DFT results

Q: What does r2SCAN+rVV10 give for Mo2CoAs3 [Immm]?
A: The D_calc is 8.87 g/cm^3, the energy relative to the most stable decomposition products is 152 meV atom⁻¹, the cohesive energy is 4.51 eV per atom and the DOS at E_F is 0.31 per eV per atom.

Q: What does r2SCAN+U give for NiWO4 [P312]?
A: The D_calc is 8.09 g/cm^3.

Task: estimate the r2SCAN+rVV10 result for triclinic Zr2CO6 [P-1].
Answer: D_calc 4.30 g/cm^3 and cohesive energy 7.00 eV per atom

Task: estimate the r2SCAN+rVV10 result for tetragonal PdTe4 [P4/mmm].
Answer: D_calc 7.22 g/cm^3, energy relative to the most stable decomposition products 255 meV atom⁻¹, cohesive energy 2.85 eV per atom and DOS at E_F 0.57 per eV per atom